DFT results

At the r²SCAN level, Rh on Hf's site in HfZrO4 (Pc) (net spin 1 μB at charge -2 and 0 μB at charge -3, in a metastable form at charge -3) (remark: a lower electronic state was found; the host also self-traps holes; such barriers missed their lab check, and real ones can be far lower) shows a Marcus capture barrier (hole capture at charge -3) of 1.29 eV.
At the r²SCAN level, a pair made of a phosphorus dopant on a nitrogen site and an interstitial fluorine atom in GaN (net magnetization 0 μB (q = +1), 1 μB (q = 0)) (remark: one charge is never the lowest (negative U); one vibration describes it poorly; from an extrapolated curve; such barriers missed their lab check, and real ones can be far lower) shows a Marcus capture barrier (electron capture at charge +1) of 0.02 eV and a Marcus capture barrier (hole capture at charge 0) of 0.06 eV.
At the HSE level, a palladium dopant on a gallium site in β-Ga2O3 (#12) (6-coordinate Ga site, mean Ga–O bond length 2.00 Å, spin-only moments 0 μB (charge +1) and 1 μB (charge 0)) (remark: such barriers missed their lab check, and real ones can be far lower) shows a Marcus capture barrier (electron capture at charge +1) of 0.06 eV.
At the HSE level, a pair made of a silicon dopant on a gallium site and antisite zinc on the gallium sublattice in ZnGaInO4 (#10) (ordered-cation model, N↑ − N↓ equivalent to 1 μB at q = +1 and 0 μB at q = 0) (remark: from an extrapolated curve; such barriers missed their lab check, and real ones can be far lower) shows a Marcus capture barrier (electron capture at charge +1) of 0.93 eV, a classical capture barrier from the configuration-coordinate curves (hole capture at charge 0) of 0.06 eV and a Marcus capture barrier (hole capture at charge 0) of 0.09 eV.
At the HISS level, a vanadium dopant on a lanthanum site in A-type La2O3 (net magnetization 2 μB (q = 0), 3 μB (q = -1)) (remark: one vibration describes it poorly; the host also self-traps holes; from an extrapolated curve; such barriers missed their lab check, and real ones can be far lower) shows a Marcus capture barrier (hole capture at charge -1) of 0.79 eV.
According to r²SCAN, a pair made of a nitrogen dopant on an arsenic site and a missing arsenic atom in GaAs (net magnetization 0 μB (q = +1), 1 μB (q = 0)) (remark: one charge is never the lowest (negative U); the carrier changes its orbital on the way; such barriers missed their lab check, and real ones can be far lower) has a Marcus capture barrier (electron capture at charge +1) of 0.00 eV, a classical capture barrier from the configuration-coordinate curves (hole capture at charge 0) of 0.01 eV and a Marcus capture barrier (hole capture at charge 0) of 0.00 eV.
At the r²SCAN level, a pair made of germanium on a lattice site and selenium on a lattice site in Si (net magnetization 1 μB (q = +1), 0 μB (q = 0)) (remark: such barriers missed their lab check, and real ones can be far lower) shows a Marcus capture barrier (electron capture at charge +1) of 0.45 eV.
At the HISS level, a magnesium dopant on an aluminum site in α-Al2O3 (net magnetization 2 μB (q = +1), 1 μB (q = 0)) (remark: from an extrapolated curve; such barriers missed their lab check, and real ones can be far lower) shows a Marcus capture barrier (hole capture at charge 0) of 0.13 eV.
At the HSE level, a pair made of an aluminum dopant on a silicon site and antisite silicon on the nitrogen sublattice in β-Si3N4 (N sublattice position coordinated by 3 Si atoms, mean separation 1.73 Å, total spin magnetization 0 μB (charge state 0), 1 μB (charge state -1), metastable state of the -1 defect) (remark: one charge is never the lowest (negative U); the pair isn't bound at some charges; other motions may carry the capture; such barriers missed their lab check, and real ones can be far lower) shows a Marcus capture barrier (hole capture at charge -1) of 1.76 eV.
At the HSE level, an interstitial hydrogen atom in MgO (net magnetization 0 μB (q = +1), 1 μB (q = 0)) (remark: one charge is never the lowest (negative U); other motions may carry the capture; one vibration describes it poorly; from an extrapolated curve; such barriers missed their lab check, and real ones can be far lower) shows a Marcus capture barrier (hole capture at charge 0) of 0.40 eV.
According to r²SCAN, a pair made of an interstitial hydrogen atom and an oxygen self-interstitial in monoclinic HfO2 (#14) (spin-polarized, total moment 1 μB at charge state -2 and 0 μB at charge state -3, not the lowest-energy structure but a metastable one at charge state -3) (remark: one charge is never the lowest (negative U); the pair isn't bound at some charges; the carrier changes its orbital on the way; one vibration describes it poorly; the host also self-traps holes; from an extrapolated curve; such barriers missed their lab check, and real ones can be far lower) has a Marcus capture barrier (hole capture at charge -3) of 0.01 eV.
At the DD-r²SCAN level, a pair made of a missing oxygen atom and a missing oxygen atom in quartz (SiO2) (#154) (net magnetization 0 μB (q = +2), 1 μB (q = +1)) (remark: one charge is never the lowest (negative U); an unsure charge correction; other motions may carry the capture; the carrier changes its orbital on the way; such barriers missed their lab check, and real ones can be far lower) shows a Marcus capture barrier (electron capture at charge +2) of 1.81 eV.